Within optB88-vdW//r2SCAN+rVV10, the reaction [C6H6N]* + Mo(MeCp)(CO)2(NO) → [C6H6N]Mo(MeCp)(CO)(NO)* + CO (Mo(MeCp)(CO)2(NO) = dicarbonyl(methylcyclopentadienyl)(nitrosyl)molybdenum) at a full inhibitor layer of aniline (bound by aniline → C6H6N* + ½ H2; 4.5 per nm²) on clean TiN (100) facet (slab cell with a surface area of 1.78 nm²) (remark: not checked against measurements; from a constrained structure, not a true saddle; its electronic state is in doubt) is found to have an activation barrier (from the adsorbed state) of 4.30 eV.